chalcopyrite AgGaS2 in I-42d by HSE (remark: doubtful: two programs disagree under PBEsol) => lattice constant c 10.45 Å, mean distance from Ga to its 4 nearest neighbours 2.289 Å [measured: a = 5.75, c = 10.29 Å (chalcopyrite, 298 K)]
rhombohedral WPd2Cd in R-3m by r²SCAN (remark: doubtful) => lattice constant c 27.45 Å
rhombohedral BaNi2Ga in R-3m by r²SCAN (remark: doubtful) => lattice constant c 16.45 Å
monoclinic MnGaB in C2/m by r²SCAN (remark: doubtful) => lattice constant c 5.671 Å, mean distance from Ga to its 2 nearest neighbours 2.200 Å
monoclinic In2Te in C2/m by GGA-PBEsol (remark: doubtful) => lattice constant c 6.283 Å
1T-PtSe2 by r²SCAN+D3(BJ) (remark: doubtful) => lattice constant c 5.212 Å [measured: a = 3.728, c = 5.081 Å (Cd(OH)2 type, 293 K, X-ray powder diffraction)]
orthorhombic CdHgOTe in I2_12_12_1, 1 + 1 superlattice by r²SCAN (remark: doubtful: two programs disagree under PBEsol) => lattice constant c 11.49 Å